Simulation summary

Q: What does GGA-PBE give for RhPb<sub>2</sub> (I4/mcm, No. 140)?
A: The net magnetic moment μ is 0.00 μ_B/atom.

Q: What does r2SCAN+rVV10 give for Y<sub>2</sub>CI<sub>2</sub> (R-3m, No. 166)?
A: The ρ is 5.47 g/cc, the energy above the convex hull of competing phases is -7 meV atom⁻¹ and the E<sub>coh</sub> per atom is 5.07 eV/atom.